DFT results

With r²SCAN, we obtain for a rhombohedral Ti2PdN(11-20) slab [#166] (4.4 Å slab) an average DOS within approximately ±0.2 eV of the Fermi level of 0.741 states/eV per atom.
Calculations on rhombohedral MgY3N [#167] with BEEF-vdW yield an average DOS within approximately ±0.2 eV of the Fermi level of 0.899 states/eV per atom.